With r2SCAN meta-GGA, we obtain for Sn4SSeTe2 (No. 166) (P = 3 GPa) (remark: without LO-TO splitting) an ω_max(Γ) of 201 1/cm.
With r2SCAN meta-GGA, we obtain for chalcopyrite CdSnSb2 ((100) plane strained biaxially by -1.2%) a volume of 35 A^3/atom.